| formula | space group | system | functional | remark | γ_surf [J m-2] |
|---|---|---|---|---|---|
| InCd2Pt | P63/mmc | (0001) slab | RPBE | - | 0.61 |
| Sn2BeMgAs4 | I-42m | (001) slab | r2SCAN+rVV10 | may be polar | 0.98 |
| Sn4La3 | Cmcm | (001) slab | r²SCAN | - | 0.69 |
| Ni5LiSi3 | P63/mcm | (10-12) slab, nonmagnetic calculation | r²SCAN | - | 1.52 |
| Cu5FeO8 | F-43m | (100) surface | r2SCAN+U+rVV10 | may be polar | 1.11 |
| Sc7In8TiSe16 | C2/m | (100) surface | r²SCAN | - | 0.36 |
| GdV2O4 | I41/amd | (213) surface | r²SCAN | - | 1.51 |
| MoZrO4 | P2/c | (110) slab | r2SCAN+rVV10 | - | 1.42 |
| La2PdCu5 | P21/m | (211) surface | r²SCAN | perhaps lowered by a distortion | 1.06 |
| BiK3Te3 | P213 | (111) slab | r2SCAN+rVV10 | - | 0.34 |
| Cu4ZrTe4 | I-42m | (101) surface | r2SCAN+rVV10 | may be polar | 0.68 |
| Hf5Si4 | P41212 | (001) slab | r²SCAN | - | 2.18 |
| CuScSnS3 | Cmc21 | (110) surface | r²SCAN | - | 0.46 |
| Mn5Co6Al | Cmmm | (010) surface | r²SCAN | - | 2.36 |
| GaZnAgSe3 | C222 | (301) slab | r2SCAN+rVV10 | - | 0.47 |
| LiMg6GaO8 | Fm-3m | (110) surface | r²SCAN | - | 2.77 |
| Dy2Ta3Ge4 | P21/c | (110) surface | r²SCAN | - | 1.91 |
| TiCa2O4 | I4/mmm | (101) slab | r2SCAN+rVV10 | perhaps lowered by a distortion | 1.16 |
| orthorhombic arsenic pentoxide | - | (010) slab | r²SCAN | - | 0.71 |
| Ca2Cu | Pnma | (001) surface | r2SCAN+rVV10 | - | 0.51 |
| Pd9WMg2 | P4/mmm | (100) slab | r²SCAN | - | 1.80 |
| K3BN2 | P21/c | (10-2) slab | r²SCAN | - | 0.39 |
| Sn16O31S | Fmm2 | (011) slab | r²SCAN | - | 1.25 |
| dinickel boride | I4/mcm | (332) slab, nonmagnetic calculation | PBEsol | - | 2.69 |